According to PBEsol, a (010) slab of Rh$_{5}$Sn (Cmmm, no. 65) (17.4 Å thick film) has a WF of 5.04 eV.
According to mBEEF, a neutral Al-on-Co antisite defect (14-fold site) in FeCoAl (P3m1, no. 156) (periodic cell with 36 atoms) has a density of states within about 0.4 eV of the Fermi energy of 0.594 states/eV per atom, a near-E$_{F}$ spin polarization of -26.25 %, a net spin magnetization integrated over the cell of 35.61 μB and a maximum local spin moment of 2.762 μB.
At the r2SCAN level, a neutral Nb-on-As antisite defect in Nb$_{5}$SiAs$_{2}$ (C2/c, no. 15) (32-atom host supercell, chemical potentials taken from the elemental phases) shows a formation energy of 2.62 eV.
At the r2SCAN level, a film with its surfaces parallel to the (110) planes of ordered Cd$_{0.5}$Zn$_{0.5}$S (~10 Å thick ({21-30} of the parent hexagonal lattice), outermost S replaced by Te) shows an E$_{vac}$ − E$_{CBM}$ of 4.01 eV.